Simulation summary

crystal & system & functional & remark & result \\
\hline
adsorbed H atom on NiAl(100) with Al termination & H coverage 1.5 atoms/nm², lowest-energy site & rev-vdW-DF2 & - & maximal displacement magnitude among host atoms 0.21 Å; elastic energy of the host crystal 0.10 eV \\
transition state for diffusion of F into the Al-terminated γ-TiAl(110) surface & indices of the four-atom cell, the most weakly bound atom of an adsorbed layer of 10.2 F atoms/nm² (7 per cell), with the others left on the surface, between its most stable site up to 2.15 Å deep and that 2.15 to 5 Å deep & rev-vdW-DF2 & a whole plane shifted sideways, so it may depend on the slab's size & maximum displacement d_max of any host atom in response to all F in the supercell 1.73 Å; elastic energy stored in the cell's host lattice by all its fluorine atoms 4.21 eV \\
subsurface interstitial F under the Pd(111) surface & 1.7 F atoms/nm², most stable site 2.15 to 4.3 Å deep & rev-vdW-DF2 & a host atom moved far off its site & maximal displacement magnitude among host atoms 1.46 Å; elastic energy of the host crystal 2.32 eV \\
atomic Cl adsorbate on the Cu(100) slab & Cl coverage 1.7 atoms/nm², lowest-energy site & rev-vdW-DF2 & - & maximal displacement magnitude among host atoms 0.06 Å; elastic energy of the host crystal 0.05 eV \\